Relaxed structures from a DFT study of these cases:
- O on C's site with added H near the interface of nitrided SiO2 on the polar faces of 4H-SiC
- O on C's site near the interface of nitrided SiO2 on the polar faces of 4H-SiC

They can include metastable forms and reference structures, such as a clean host or a free molecule. Learned potentials proposed many of the starting structures, and made any amorphous part.

A periodic cell (C82H4N13O63Si122, charge +2, net moment 1 μB), relaxed in r2SCAN:
284
Lattice="11.0972 0 0 -0.4268 11.089 0 -0.4669 -0.38 26.8402" pbc="T T T"
C 7.992 0.703 0.54
C 2.03 2.057 0.711
C 6.336 6.508 0.74
C 3.28 7.268 0.659
C 0.224 7.93 0.661
C 10.133 2.939 0.792
N 5.012 1.375 0.923
C 1.217 5.046 0.859
N 8.387 8.784 0.887
N 5.413 9.569 0.863
N 2.459 10.254 0.94
N 10.55 10.97 0.899
N 7.098 3.605 0.97
N 4.196 4.275 0.969
N 9.249 5.821 1.004
Si 7.114 10.015 1.24
Si 9.731 1.139 1.299
Si 6.688 1.9 1.343
Si 5.037 7.867 1.272
Si 2.002 8.572 1.327
Si 10.054 9.296 1.288
Si 1.582 0.331 1.352
Si 3.76 2.581 1.354
Si 0.766 3.321 1.421
Si 8.779 4.129 1.424
Si 5.842 4.766 1.43
Si 2.946 5.493 1.417
Si 8.057 7.077 1.399
Si 4.149 10.765 1.354
Si -0.156 6.233 1.456
C 1.588 0.373 3.248
C 9.695 1.129 3.212
C 6.719 1.853 3.24
C 4.997 7.765 3.183
C 2.003 8.487 3.215
C 10.138 9.231 3.205
C 7.138 10.024 3.177
C 4.152 10.73 3.245
C 3.72 2.585 3.256
C 0.75 3.325 3.293
C 8.836 4.082 3.296
C 5.86 4.822 3.298
C 2.888 5.554 3.285
C -0.117 6.28 3.308
C 7.982 7.052 3.275
Si 8.844 10.489 3.839
Si 6.287 0.14 3.869
Si 3.294 0.867 3.888
Si 0.309 1.599 3.888
Si 8.414 2.349 3.888
Si 5.431 3.084 3.896
Si 2.458 3.819 3.908
Si 10.55 4.552 3.917
Si 7.561 5.322 3.917
Si 4.587 6.055 3.896
Si 1.595 6.772 3.891
Si 9.697 7.533 3.9
Si 6.708 8.298 3.853
Si 3.722 9.007 3.854
Si 0.729 9.742 3.868
C 6.291 0.133 5.772
C 3.302 0.865 5.787
C 0.316 1.593 5.792
C 8.423 2.344 5.786
C 5.438 3.087 5.789
C 2.453 3.823 5.793
C 10.553 4.56 5.798
C 7.563 5.32 5.8
C 4.585 6.056 5.786
C 1.592 6.772 5.779
C 9.695 7.535 5.79
C 6.701 8.279 5.763
C 3.72 8.994 5.758
C 0.739 9.728 5.77
C 8.847 10.476 5.75
Si 1.603 0.358 6.408
Si 9.703 1.103 6.402
Si 6.717 1.855 6.413
Si 3.733 2.594 6.411
Si 0.743 3.329 6.409
Si 8.839 4.079 6.405
Si 5.859 4.818 6.417
Si 2.883 5.548 6.404
Si -0.123 6.293 6.401
Si 7.986 7.044 6.413
Si 5.004 7.774 6.407
Si 2.015 8.486 6.385
Si 10.126 9.256 6.409
Si 7.141 9.992 6.4
Si 4.162 10.721 6.386
C 1.63 0.337 8.332
C 9.709 1.1 8.289
C 6.71 1.858 8.307
C 3.731 2.596 8.296
C 0.737 3.331 8.29
C 8.828 4.09 8.28
C 5.851 4.82 8.307
C 2.882 5.545 8.286
C -0.131 6.305 8.28
C 7.988 7.05 8.308
C 5.002 7.772 8.304
C 2.013 8.469 8.277
C 10.132 9.271 8.31
C 7.142 9.994 8.298
C 4.167 10.715 8.289
Si 2.492 10.155 8.839
Si 7.997 0.629 8.938
Si 4.997 1.363 8.925
Si 2.034 2.086 8.915
Si 10.095 2.844 8.875
Si 7.132 3.593 8.937
Si 1.167 5.094 8.891
Si 9.27 5.807 8.931
Si 6.284 6.543 8.943
Si 3.306 7.247 8.939
Si 0.293 8.019 8.926
Si 8.426 8.776 8.943
Si 5.446 9.484 8.941
Si -0.088 -0.1 8.966
Si 4.152 4.319 8.95
O 2.75 9.803 10.54
C 10.069 2.865 10.726
C 7.985 0.644 10.837
C 4.944 1.346 10.819
C 1.999 2.178 10.771
C 7.122 3.602 10.832
C 1.155 5.152 10.757
C 9.272 5.825 10.834
C 6.286 6.552 10.838
C 0.305 8.066 10.834
C 8.438 8.802 10.838
C 5.432 9.486 10.849
C -0.066 -0.059 10.886
C 4.152 4.324 10.86
C 3.305 7.221 10.853
Si 0.689 3.413 11.185
Si 6.68 1.877 11.45
Si 7.994 7.071 11.448
Si 2.017 8.402 11.443
Si 9.69 1.183 11.467
Si 3.682 2.62 11.482
Si 8.846 4.089 11.454
Si 5.86 4.833 11.491
Si 2.848 5.522 11.502
Si -0.127 6.314 11.493
Si 5.001 7.746 11.502
Si 10.137 9.316 11.502
Si 7.133 10.011 11.471
Si 4.17 10.72 11.463
Si 1.448 0.685 11.745
H 2.789 0.103 11.773
C 0.69 3.371 12.915
C 6.648 1.908 13.312
C 7.984 7.09 13.309
C 1.963 8.573 13.309
C 4.093 10.731 13.343
C 9.687 1.217 13.36
C 3.653 2.637 13.39
C 8.873 4.089 13.372
C 5.884 4.855 13.4
C 2.808 5.535 13.432
C -0.145 6.309 13.436
C 4.957 7.742 13.416
C 10.097 9.351 13.398
C 7.093 10.035 13.352
C 1.485 0.526 13.675
Si 8.364 2.397 13.946
Si 2.176 3.782 13.922
Si -0.409 4.453 13.929
Si 7.636 5.367 13.944
Si 3.675 9.005 13.928
Si 6.234 0.185 13.958
Si 0.279 1.932 14.02
Si 5.395 3.154 14.01
Si 9.655 7.626 13.976
Si 6.685 8.29 13.988
Si 8.782 10.591 13.967
Si 3.291 0.928 14.058
Si 4.536 5.986 14.074
Si 1.55 6.774 14.078
Si 0.684 9.802 14.104
C 0.686 3.412 15.245
H 6.688 8.282 15.468
O 3.462 8.963 15.54
O 8.353 2.22 15.581
O 7.927 5.497 15.552
O 8.543 10.77 15.598
N 6.283 0.428 15.695
O 3.638 0.987 15.663
O 4.535 5.701 15.707
N 9.482 7.819 15.681
N 5.363 3.129 15.763
N 1.621 6.831 15.848
N 0.731 9.445 15.826
Si 7.904 0.777 16.217
Si 5.055 1.492 16.323
H 0.673 3.41 16.334
Si 2.126 8.462 16.315
Si 8.962 6.364 16.451
O 10.337 5.489 16.695
Si -0.634 8.81 16.717
Si 5.003 4.523 16.756
Si 0.599 6.284 17.177
O 6.124 5.199 17.719
O 0.033 7.716 17.724
O 7.89 0.885 17.791
O 3.909 3.954 17.846
O 8.209 6.816 17.773
O 2.607 8.434 17.829
O 9.754 9.728 17.836
O 4.915 1.547 17.934
Si 6.865 6.373 18.548
O 1.156 5.674 18.59
O 5.936 7.69 18.71
O 0.277 0.681 18.844
Si 3.996 2.616 18.779
O 2.519 2.008 18.984
Si 10.006 10.5 19.234
Si 7.61 0.401 19.303
O 6.019 10.355 19.348
Si 2.466 8.87 19.37
O 2.063 10.435 19.36
Si 1.722 0.757 19.581
O 8.998 -0.219 19.805
Si 5.525 8.852 19.766
O 7.436 5.823 19.947
Si 0.685 6.383 20.02
O 3.936 8.797 20.021
O 10.146 6.223 20.113
O 1.427 7.845 20.09
O 7.403 1.754 20.157
O 4.634 2.84 20.235
O -0.38 9.819 20.561
Si 8.81 5.533 20.757
O 8.931 3.907 20.88
O 1.428 0.865 21.186
O 6.223 8.451 21.161
Si 7.925 2.723 21.358
O 1.205 5.65 21.376
Si 5.138 2.627 21.752
Si 0.212 10.674 21.832
O 6.556 3.392 21.935
O 5.432 1.077 22.155
O 8.587 6.161 22.224
O 7.589 10.438 22.168
O 8.665 1.846 22.508
Si 6.603 9.216 22.515
O 10.531 0.039 22.784
O 3.994 3.125 22.766
O 1.264 9.898 22.798
Si 8.977 0.334 23
Si 1.31 5.779 22.976
O 5.305 9.813 23.267
O 2.371 6.917 23.429
Si 5.275 0.244 23.532
Si 7.739 6.63 23.492
O 7.337 8.179 23.473
O 1.837 4.377 23.555
O 6.41 5.717 23.67
O -0.075 6.14 23.724
O 3.716 0.227 23.883
Si 3.19 3.665 24.042
Si 2.032 10.358 24.153
O 8.629 0.022 24.574
O 4.594 7.32 24.733
O 6.134 0.879 24.779
O 4.201 4.689 24.795
Si 5.305 5.861 24.823
O 8.652 6.55 24.813
Si 2.999 7.534 24.767
O 2.559 9.055 24.941
O 1.503 0.127 25.131
O 2.653 2.541 25.079
Si 10.138 6.049 25.068
O -0.052 2.162 25.204
O 8.265 2.383 25.351
Si 7.599 0.877 25.495
O 9.995 4.477 25.463
Si 1.426 1.652 25.667
Si 9.736 2.914 25.807
O 2.525 6.697 26.116
O -0.265 7.159 26.11
O 6.143 5.862 26.21
H 0.792 4.662 26.608

A periodic cell (C82H4N13O63Si122, charge -1), relaxed in r2SCAN:
284
Lattice="11.0972 0 0 -0.4268 11.089 0 -0.4669 -0.38 26.8402" pbc="T T T"
C 7.999 0.705 0.538
C 2.039 2.06 0.711
C 3.3 7.289 0.691
C 0.222 7.949 0.685
C 10.142 2.942 0.794
C 6.354 6.517 0.752
N 5.02 1.381 0.915
C 1.229 5.059 0.861
N 8.392 8.785 0.877
N 5.42 9.566 0.856
N 2.464 10.25 0.933
N 10.557 10.971 0.891
N 7.111 3.613 0.963
N 4.208 4.287 0.966
N 9.266 5.825 1
Si 7.12 10.006 1.247
Si 9.743 1.137 1.306
Si 6.695 1.908 1.347
Si 5.042 7.854 1.278
Si 2.008 8.552 1.33
Si 10.061 9.289 1.296
Si 1.591 0.324 1.358
Si 3.773 2.591 1.36
Si 0.777 3.333 1.427
Si 8.792 4.139 1.432
Si 5.857 4.779 1.436
Si 2.958 5.515 1.426
Si 8.065 7.077 1.401
Si 4.154 10.76 1.356
Si -0.143 6.251 1.468
C 1.594 0.378 3.242
C 9.7 1.136 3.207
C 6.728 1.863 3.232
C 5.011 7.772 3.188
C 2.008 8.497 3.222
C 10.142 9.239 3.205
C 7.149 10.028 3.169
C 4.161 10.736 3.238
C 3.728 2.594 3.252
C 0.76 3.333 3.291
C 8.848 4.091 3.296
C 5.871 4.828 3.299
C 2.898 5.563 3.289
C -0.104 6.287 3.315
C 7.997 7.057 3.273
Si 8.856 10.489 3.841
Si 6.303 0.144 3.858
Si 3.302 0.872 3.885
Si 0.317 1.602 3.886
Si 8.425 2.357 3.888
Si 5.44 3.091 3.9
Si 2.468 3.829 3.915
Si 10.563 4.562 3.928
Si 7.572 5.33 3.925
Si 4.598 6.062 3.905
Si 1.607 6.786 3.908
Si 9.706 7.539 3.908
Si 6.718 8.298 3.855
Si 3.728 9.005 3.853
Si 0.739 9.739 3.872
C 6.317 0.146 5.743
C 8.859 10.483 5.742
C 3.308 0.874 5.774
C 0.321 1.599 5.776
C 8.434 2.357 5.777
C 5.444 3.093 5.787
C 2.461 3.833 5.794
C 10.567 4.568 5.803
C 7.571 5.325 5.803
C 4.594 6.063 5.787
C 1.605 6.789 5.792
C 9.706 7.538 5.792
C 6.716 8.284 5.759
C 3.734 9.004 5.75
C 0.747 9.734 5.766
Si 1.603 0.364 6.405
Si 9.708 1.111 6.396
Si 6.729 1.865 6.407
Si 3.735 2.6 6.419
Si 0.752 3.326 6.415
Si 8.851 4.089 6.415
Si 5.863 4.825 6.428
Si 2.891 5.561 6.423
Si -0.11 6.304 6.421
Si 7.996 7.051 6.424
Si 5.014 7.784 6.408
Si 2.03 8.509 6.411
Si 10.135 9.262 6.412
Si 7.155 10.001 6.393
Si 4.189 10.738 6.356
C 4.218 10.745 8.211
C 1.621 0.339 8.303
C 9.709 1.108 8.272
C 6.728 1.874 8.291
C 3.731 2.602 8.3
C 0.749 3.317 8.287
C 8.843 4.098 8.283
C 5.851 4.823 8.312
C 2.887 5.562 8.294
C -0.11 6.314 8.29
C 7.997 7.047 8.313
C 5.012 7.778 8.291
C 2.035 8.516 8.305
C 10.135 9.269 8.299
C 7.158 9.999 8.283
Si 2.548 10.228 8.837
Si 7.998 0.635 8.93
Si 5.018 1.377 8.913
Si 2.038 2.055 8.927
Si 10.102 2.843 8.879
Si 7.142 3.605 8.94
Si 1.173 5.076 8.898
Si 6.285 6.548 8.949
Si 8.433 8.774 8.944
Si 5.457 9.495 8.917
Si -0.103 -0.103 8.96
Si 4.143 4.328 8.976
Si 9.29 5.814 8.96
Si 3.307 7.282 8.96
Si 0.313 8.041 8.955
O 2.929 10.214 10.431
C 10.065 2.846 10.729
C 1.152 5.046 10.738
C 7.952 0.647 10.825
C 4.991 1.373 10.809
C 2.018 2.006 10.805
C 7.129 3.609 10.83
C 6.277 6.544 10.842
C 3.329 7.251 10.834
C 0.228 8.061 10.82
C 8.419 8.781 10.837
C 5.466 9.477 10.824
C 10.89 -0.059 10.86
C 4.119 4.315 10.877
C 9.289 5.81 10.854
Si 0.711 3.317 11.194
Si 6.678 1.893 11.431
Si 8.855 4.09 11.447
Si 7.999 7.044 11.444
Si 4.208 10.721 11.367
Si 9.641 1.176 11.45
Si 3.682 2.588 11.477
Si 5.835 4.824 11.481
Si 4.987 7.756 11.485
Si 10.111 9.297 11.485
Si 7.135 10 11.45
Si 2.767 5.574 11.553
Si -0.033 6.29 11.552
Si 1.367 0.461 11.732
Si 1.818 7.868 11.744
H 1.575 10.254 11.764
C 0.69 3.339 12.927
C 6.634 1.896 13.301
C 7.969 7.074 13.314
C 7.075 10.022 13.337
C 4.047 10.713 13.273
C 9.667 1.196 13.356
C 3.649 2.608 13.385
C 8.86 4.061 13.369
C 5.877 4.84 13.403
C 4.936 7.733 13.413
C 10.086 9.328 13.408
C 2.818 5.477 13.503
C -0.195 6.255 13.513
C 1.923 8.514 13.472
C 1.471 0.505 13.679
Si 6.197 0.168 13.907
Si 8.349 2.375 13.931
Si 2.177 3.745 13.937
Si 10.671 4.42 13.935
Si 7.632 5.346 13.936
Si 3.642 8.99 13.93
Si 3.268 0.902 14.014
Si 0.273 1.902 14.015
Si 5.378 3.138 13.989
Si 9.644 7.591 13.985
Si 6.665 8.276 13.97
Si 8.768 10.57 13.953
Si 4.531 5.967 14.079
Si 1.53 6.723 14.075
Si 0.675 9.775 14.136
C 0.658 3.372 15.256
H 6.681 8.282 15.452
O 3.614 0.954 15.635
O 8.321 2.2 15.576
O 7.915 5.469 15.559
O 3.482 8.953 15.57
O 8.515 10.744 15.593
N 6.249 0.401 15.663
O 4.587 5.72 15.734
N 9.475 7.793 15.704
N 5.341 3.109 15.757
N 1.606 6.781 15.901
N 0.716 9.427 15.878
Si 7.867 0.75 16.179
Si 5.025 1.465 16.285
H 0.633 3.368 16.345
Si 2.124 8.42 16.298
Si 8.955 6.334 16.451
Si 5.002 4.503 16.742
Si 10.457 8.77 16.738
O 10.312 5.457 16.762
Si 0.585 6.259 17.202
O 7.846 0.853 17.763
O 3.896 3.939 17.839
O 6.113 5.141 17.758
O 8.185 6.786 17.775
O -0.002 7.681 17.777
O 2.586 8.417 17.835
O 4.882 1.514 17.908
O 9.721 9.69 17.857
Si 6.848 6.341 18.545
O 1.142 5.65 18.631
Si 3.978 2.592 18.746
O 5.912 7.657 18.72
O 0.262 0.659 18.832
O 2.495 1.995 18.968
Si 9.984 10.485 19.227
Si 7.587 0.388 19.274
Si 2.447 8.853 19.363
O 6.011 10.327 19.354
O 2.051 10.422 19.381
Si 1.705 0.744 19.567
O 8.985 -0.194 19.799
Si 5.506 8.826 19.763
O 7.415 5.821 19.963
Si 0.666 6.381 20.031
O 3.918 8.785 20.025
O 7.367 1.742 20.13
O 10.124 6.221 20.136
O 1.412 7.843 20.115
O 4.606 2.798 20.216
O -0.409 9.822 20.572
Si 8.791 5.519 20.758
O 8.909 3.887 20.858
O 1.404 0.873 21.172
O 6.197 8.433 21.167
Si 7.893 2.708 21.33
O 1.179 5.65 21.394
Si 5.112 2.614 21.734
Si 0.196 10.684 21.829
O 6.528 3.389 21.903
O 5.432 1.074 22.156
O 8.574 6.117 22.237
O 7.604 10.4 22.151
O 8.623 1.826 22.483
Si 6.602 9.196 22.514
O 3.968 3.119 22.744
O 10.52 0.061 22.784
O 1.252 9.912 22.793
Si 8.958 0.324 22.991
Si 1.286 5.783 22.994
O 5.323 9.819 23.275
O 2.348 6.918 23.437
Si 5.28 0.246 23.539
Si 7.729 6.599 23.502
O 7.335 8.152 23.461
O 1.82 4.375 23.555
O 6.396 5.694 23.666
O -0.101 6.139 23.732
O 3.717 0.225 23.865
Si 3.177 3.662 24.033
Si 2.033 10.357 24.149
O 8.603 0.007 24.557
O 4.592 7.316 24.681
O 6.134 0.889 24.78
O 4.195 4.679 24.772
Si 5.294 5.858 24.826
O 8.633 6.527 24.82
Si 2.994 7.522 24.781
O 2.573 9.056 24.916
O 1.507 0.128 25.123
O 2.651 2.529 25.061
Si 10.128 6.051 25.097
O -0.047 2.155 25.202
O 8.281 2.367 25.339
Si 7.601 0.871 25.51
O 9.995 4.466 25.451
Si 1.428 1.65 25.68
Si 9.744 2.91 25.818
O 2.536 6.702 26.113
O -0.28 7.147 26.114
O 6.131 5.861 26.201
H 0.805 4.684 26.611

A periodic cell (C82H4N13O63Si122, charge +3), relaxed in HSE06:
284
Lattice="11.0972 0 0 -0.4268 11.089 0 -0.4669 -0.38 26.8402" pbc="T T T"
C 7.993 0.717 0.556
C 2.034 2.078 0.726
C 3.291 7.305 0.692
C 0.208 7.96 0.682
C 10.135 2.955 0.813
C 6.345 6.53 0.753
N 5.012 1.395 0.946
C 1.221 5.074 0.882
N 8.377 8.803 0.905
N 5.41 9.584 0.885
N 10.548 10.986 0.917
N 7.102 3.624 0.997
N 4.2 4.3 0.997
N 9.253 5.838 1.033
N 2.455 10.267 0.963
Si 7.108 10.026 1.25
Si 9.733 1.152 1.306
Si 5.033 7.867 1.272
Si 1.996 8.565 1.322
Si 10.049 9.303 1.288
Si 1.581 0.343 1.352
Si 6.69 1.918 1.351
Si 3.763 2.606 1.361
Si 0.77 3.347 1.427
Si 8.783 4.15 1.436
Si 5.849 4.795 1.44
Si 2.953 5.532 1.426
Si 8.051 7.092 1.403
Si 4.145 10.776 1.358
Si -0.156 6.264 1.466
C 9.687 1.151 3.223
C 5.001 7.786 3.201
C 1.997 8.512 3.233
C 10.127 9.254 3.215
C 7.133 10.043 3.192
C 1.581 0.398 3.257
C 6.716 1.874 3.255
C 3.718 2.61 3.271
C 0.75 3.352 3.307
C 8.837 4.104 3.316
C 5.861 4.844 3.317
C 2.888 5.579 3.306
C -0.116 6.303 3.329
C 7.983 7.072 3.289
C 4.149 10.751 3.257
Si 6.704 8.313 3.849
Si 3.721 9.019 3.834
Si 0.723 9.755 3.845
Si 8.84 10.505 3.829
Si 6.286 0.158 3.862
Si 3.292 0.889 3.871
Si 0.3 1.624 3.87
Si 8.412 2.37 3.885
Si 5.432 3.106 3.893
Si 2.458 3.846 3.908
Si 10.552 4.578 3.92
Si 7.562 5.345 3.918
Si 4.588 6.079 3.898
Si 1.594 6.799 3.891
Si 9.692 7.553 3.894
C 8.834 10.502 5.747
C 6.29 0.157 5.781
C 3.295 0.893 5.784
C 0.297 1.631 5.782
C 8.417 2.369 5.793
C 5.437 3.109 5.796
C 2.451 3.851 5.808
C 10.554 4.589 5.818
C 7.561 5.34 5.812
C 4.582 6.078 5.801
C 1.591 6.801 5.8
C 9.691 7.554 5.796
C 6.702 8.296 5.775
C 3.727 9.021 5.756
C 0.729 9.755 5.76
Si 1.577 0.396 6.33
Si 2.021 8.526 6.333
Si 4.16 10.75 6.34
Si 9.687 1.126 6.378
Si 6.713 1.88 6.403
Si 3.734 2.622 6.395
Si 0.74 3.356 6.399
Si 8.836 4.102 6.398
Si 5.857 4.839 6.41
Si 2.881 5.577 6.405
Si -0.127 6.324 6.397
Si 7.983 7.062 6.406
Si 5.005 7.796 6.396
Si 10.108 9.283 6.368
Si 7.135 10.011 6.388
C 1.58 0.392 8.269
C 9.693 1.119 8.275
C 6.711 1.875 8.31
C 3.736 2.623 8.295
C 0.738 3.352 8.306
C 8.834 4.107 8.289
C 5.849 4.836 8.314
C 2.873 5.583 8.309
C -0.122 6.352 8.308
C 7.988 7.055 8.322
C 4.999 7.791 8.307
C 2.029 8.535 8.279
C 10.105 9.3 8.273
C 7.127 10.007 8.302
C 4.162 10.751 8.302
Si 2.449 10.263 8.601
Si 0.295 8.105 8.845
Si -0.126 -0.089 8.913
Si 7.989 0.64 8.925
Si 5.005 1.399 8.924
Si 2.047 2.105 8.875
Si 10.089 2.849 8.859
Si 7.132 3.608 8.927
Si 4.148 4.349 8.944
Si 1.157 5.113 8.885
Si 9.277 5.819 8.926
Si 6.278 6.555 8.938
Si 3.305 7.294 8.933
Si 8.409 8.782 8.924
Si 5.432 9.497 8.929
C 10.081 2.825 10.718
C -0.073 -0.108 10.837
C 7.993 0.629 10.831
C 4.972 1.362 10.83
C 2.067 2.03 10.752
C 7.116 3.592 10.831
C 1.161 5.084 10.772
C 6.272 6.551 10.842
H 0.549 7.153 10.787
C 0.381 8.246 10.752
C 8.413 8.776 10.828
C 5.383 9.493 10.841
C 4.136 4.349 10.861
C 9.256 5.783 10.854
C 3.268 7.319 10.855
O 2.458 10.259 11.054
Si 0.73 3.288 11.153
Si 9.707 1.141 11.447
Si 6.704 1.869 11.451
Si 3.711 2.621 11.481
Si 8.83 4.017 11.457
Si 5.859 4.83 11.493
Si 2.843 5.553 11.517
Si 7.977 7.052 11.456
Si 4.994 7.751 11.51
Si 2.039 8.526 11.534
Si 10.087 9.295 11.493
Si 7.119 10.004 11.463
Si 4.222 10.765 11.516
Si 1.541 0.452 11.572
Si -0.227 5.894 11.692
C 0.718 3.328 12.883
C 9.725 1.159 13.339
C 6.675 1.881 13.312
C 7.99 7.056 13.308
C 7.1 10.005 13.341
C 3.683 2.617 13.375
C 8.893 4.034 13.375
C 5.901 4.832 13.399
C 2.817 5.504 13.436
C 4.961 7.72 13.421
C 1.963 8.497 13.367
C 10.109 9.303 13.382
C 4.128 10.713 13.355
C 1.598 0.408 13.489
C -0.144 6.226 13.511
Si 0.345 1.828 13.909
Si 8.393 2.34 13.946
Si 2.208 3.732 13.896
Si 7.655 5.328 13.946
Si 6.262 0.166 13.972
Si 3.341 0.903 14.026
Si 5.423 3.132 14.017
Si -0.396 4.333 13.987
Si 9.649 7.59 13.99
Si 6.693 8.262 13.988
Si 3.69 8.978 13.954
Si 8.789 10.546 13.962
Si 4.553 5.954 14.08
Si 1.576 6.726 14.119
Si 0.703 9.736 14.093
C 0.747 3.26 15.206
O 7.972 5.458 15.54
H 6.699 8.263 15.465
O 3.641 0.974 15.63
O 8.39 2.172 15.571
O 3.465 8.96 15.555
O 8.537 10.73 15.58
N 6.293 0.413 15.694
O 4.538 5.664 15.7
N 9.488 7.794 15.679
N 5.375 3.108 15.759
N 0.725 9.43 15.81
N 1.638 6.812 15.864
Si 7.916 0.744 16.225
Si 5.055 1.475 16.32
H 0.738 3.218 16.293
Si 2.122 8.454 16.325
Si 8.992 6.327 16.455
O 10.379 5.456 16.653
Si -0.634 8.793 16.719
Si 5.017 4.501 16.768
Si 0.615 6.262 17.198
O 6.137 5.196 17.702
O 0.029 7.691 17.706
O 7.897 0.863 17.787
O 3.926 3.929 17.845
O 8.231 6.773 17.764
O 2.582 8.446 17.832
O 9.78 9.718 17.833
O 4.899 1.524 17.919
O 1.157 5.661 18.607
Si 6.883 6.357 18.555
O 5.971 7.681 18.706
O 0.285 0.665 18.833
Si 3.993 2.591 18.786
O 2.513 1.99 18.962
Si 10.02 10.489 19.242
Si 7.615 0.378 19.306
O 6.021 10.34 19.326
Si 2.465 8.865 19.385
O 2.073 10.429 19.382
Si 1.722 0.749 19.588
O 8.999 -0.258 19.783
Si 5.537 8.84 19.762
O 7.452 5.801 19.941
Si 0.685 6.371 20.048
O 3.946 8.767 19.992
O 7.419 1.732 20.148
O 10.15 6.2 20.117
O 1.42 7.837 20.079
O 4.626 2.802 20.235
O -0.367 9.832 20.572
Si 8.817 5.507 20.768
O 8.934 3.883 20.865
O 1.421 0.88 21.181
O 6.222 8.463 21.16
Si 7.923 2.709 21.353
O 1.206 5.662 21.403
Si 5.134 2.622 21.762
Si 0.215 10.694 21.848
O 6.552 3.39 21.902
O 5.441 1.083 22.178
O 8.583 6.128 22.227
O 7.612 10.427 22.165
O 8.648 1.84 22.511
Si 6.619 9.215 22.518
O 10.531 0.063 22.785
O 3.995 3.134 22.764
O 1.268 9.929 22.81
Si 8.976 0.335 23.009
Si 1.309 5.785 23.008
O 5.335 9.823 23.276
Si 7.74 6.614 23.495
O 2.361 6.922 23.456
O 7.357 8.165 23.45
Si 5.288 0.244 23.552
O 1.843 4.376 23.553
O 6.406 5.718 23.682
O -0.079 6.131 23.749
O 3.732 0.221 23.897
Si 3.197 3.675 24.044
Si 2.041 10.366 24.171
O 8.625 0.025 24.577
O 4.593 7.329 24.725
O 6.142 0.88 24.799
O 4.205 4.694 24.793
Si 5.302 5.873 24.835
O 8.646 6.54 24.814
Si 2.997 7.533 24.796
O 2.557 9.06 24.947
O 1.519 0.145 25.147
O 2.661 2.554 25.085
Si 10.134 6.062 25.096
O -0.043 2.178 25.229
O 8.279 2.381 25.371
Si 7.607 0.882 25.507
O 9.993 4.489 25.497
Si 1.436 1.671 25.676
Si 9.743 2.928 25.825
O 2.534 6.72 26.139
O -0.291 7.15 26.14
O 6.126 5.868 26.225
H 0.791 4.699 26.632
